DFT results

r2SCAN predicts that Zr2NiPd3Al2 in P3m1, no. 156 has a wavelength (dip in reflectance) of 670 nm and a reflectance (dip in reflectance) of 36 %.

r2SCAN predicts that Fe3PtAl4 in P4/mmm has a states at Fermi level with spin-orbit coupling of 0.42 per eV per atom and a cohesive energy with spin-orbit coupling of 4.59 eV/atom.

r2SCAN predicts that Sc3PtN in Pnma has a resistivity times mean free path along worst axis of 28.6 ×10⁻¹⁶ Ω m².

r2SCAN gives VFeRuAl in F-43m, no. 216 an absorption of a small sphere in water (400 to 700 nm) of 5.1 μm²/μm³ and an absorption of a small sphere in water (700 to 1350 nm) of 0.83 μm²/μm³.

r2SCAN+U gives CuPdO2 in Pmmm, no. 47 a quadrupole coupling size (O) of 1.38 MHz and a highest NQR line (O) of 0.415 MHz.

r2SCAN predicts that HfNiRhZn in I-4m2, no. 119 has a unscreened plasma energy of free electrons of 4.88 eV, a least unscreened plasma energy over polarisations of 2.82 eV, a lowest plasmon of 14.60 eV, a plasmonic quality −ε1/ε2 at 633 nm of 0.06, a sunlight absorbed by an opaque piece of 42 % and a daylight through a 10 nm film of 28 %.

r2SCAN gives ScNi6In6 in Immm a states at the Fermi level of 0.53 per eV per atom.

r2SCAN+rVV10 predicts that EuAgSb in P63/mmc has a mean Bader charge (Eu) of 1.34 e, a mean Bader charge (Ag) of -0.38 e and a mean Bader charge (Sb) of -0.97 e.

r2SCAN+U gives CaCu3Ga2Ta2O12 in Pn-3 a formation energy of -2.28 eV per atom.

r2SCAN predicts that CdAl4S7 in Pmn21 has a r2SCAN gap without the coupling of 3.17 eV.

r2SCAN predicts that Sr2HTeF in I-4m2, no. 119 has a r2SCAN gap without the coupling of 2.35 eV.

r2SCAN gives VFeAs2 in Pmn21, no. 31 a mean Bader charge (V) of 1.14 e, a mean Bader charge (Fe) of 0.43 e and a mean Bader charge (As) of -0.78 e.